Simulation summary

| Crystal | Symmetry | Case | Method | Result |
|---|---|---|---|---|
| tetragonal Al2AsS4 | P4/nnc | - | r²SCAN | atomic volume 22.4 Å3/atom |
| rhombohedral Tb4YN3 | R-3m | - | r²SCAN | atomic volume 19.7 Å3/atom |
| hexagonal Os3IrB4 | P-6m2 | (11-20) surface | r²SCAN | surface formation energy 3.03 J/m2 |
| Ga4OSe4 | P2/m | - | r²SCAN | magnetization M 0.00 μ_B/atom |
| wurtsalt ZnZrN2 | - | temperature: 300, grain: 20, mass of: N, mass: 4.0 | Boltzmann equation in r²SCAN, with N's mass set to 4 | r2SCAN Boltzmann-transport lattice thermal conductivity κ_lat at room temperature, averaged over x, y and z, with the mass of one element artificially changed 9.74 W/mK; maximum directional κ_L at room temperature from the r2SCAN phonon Boltzmann transport equation with one element's mass modified 10.57 W/mK; r2SCAN BTE phonon thermal conductivity κ_ph in the direction of poorest heat conduction at room temperature, with one element assigned a different mass 8.09 W/mK; ratio of maximum to minimum directional lattice thermal conductivity at room temperature from the Boltzmann transport equation with r2SCAN and an altered atomic mass for one element 1.31; isotopically pure average lattice thermal conductivity at room temperature (r2SCAN, BTE, one element's mass changed) 10.15 W/mK; average phonon linewidth-to-frequency ratio at room temperature from the r2SCAN Boltzmann transport equation with the mass of one element modified 2.37 % |
| orthorhombic ZnMo2O4 | Pnma | - | r²SCAN+U | bulk modulus K 172 GPa |
| triclinic SrMo4O8 | P-1 | - | r²SCAN | enthalpy of formation -2.24 eV/atom |
| hexagonal SmNiP | P63/mmc | (0001) surface, no spin | r²SCAN | electron work function 2.41 eV |